{"formula": "SiGeCO6", "sg": "P2, monoclinic", "xc": "r²SCAN", "remark": "doubtful: it includes the strain energy of another functional's geometry", "energy of mixing ΔE_mix (reference states: Si2GeO6 and GeC2O6, both in space group C222) [meV atom⁻¹]": -27.32}